DFT results

gamma′-tetracobalt nitride by r²SCAN => Co 3d contribution to N(EF) in states per eV per Co atom 1.14, N 2p contribution to N(EF) in states per eV per N atom 0.13